DFT results

compound, symmetry, system, method, result
D022 VPd3, I4/mmm, "In substituting for Pd (site 2 of 2), 1 in 24", DFT-r2SCAN, DOS near EF (about ±0.4 eV) 0.809 states/eV per atom; near-EF spin polarization 43.60 %; max. atomic spin moment ms 1.634 μ_B
Ba3Nb2S7, I4/mmm, "Ta_Nb defect, sublattice concentration 1/4", DFT-PBEsol, DOS near EF (about ±0.4 eV) 0.257 states/eV per atom
RhBiS2, R-3m, -, OFR2, DOS near EF (about ±0.4 eV) 0.243 states/eV per atom
Cs2AuCdO, P-1, -, DFT-PBEsol, DOS near EF (about ±0.4 eV) 0.202 states/eV per atom
Nb3Pd, Pm-3n, "H_i^{0} defect, 32-site supercell", DFT-PBEsol, DOS near EF (about ±0.4 eV) 1.067 states/eV per atom
Zr7P4, P-1, -, DFT-r2SCAN, DOS near EF (about ±0.4 eV) 0.614 states/eV per atom
α-TiAu, -, "Sn_Ti defect, sublattice concentration 1/16", DFT-r2SCAN, DOS near EF (about ±0.4 eV) 0.545 states/eV per atom
Nb14WZn, P4/mmm, "W_Nb^{0} defect (site 1 of 5), 32-site supercell", BEEF-vdW, DOS near EF (about ±0.4 eV) 1.081 states/eV per atom
ZrMoN2, R-3, "Hf_Zr defect (site 2 of 2), sublattice concentration 1/12", HSE12s, DOS near EF (about ±0.4 eV) 0.231 states/eV per atom
Si2C, I-4m2, "neutral Si vacancy (next to 2 C), 54-atom cell", DFT (LDA), DOS near EF (about ±0.4 eV) 0.124 states/eV per atom
Mg5AgZn2, Fmmm, "O_i^{0} defect, 32-site supercell", DFT-r2SCAN, DOS near EF (about ±0.4 eV) 0.288 states/eV per atom
Sc5AsTe5, C2/m, -, DFT-PBEsol, DOS near EF (about ±0.4 eV) 0.387 states/eV per atom; GH 39.11 GPa; VRH Young's modulus 96.25 GPa; isotropic Poisson ratio (VRH) 0.231; longitudinal wave velocity of the polycrystalline aggregate 4.457 km s⁻¹; polycrystalline shear wave velocity 2.637 km s⁻¹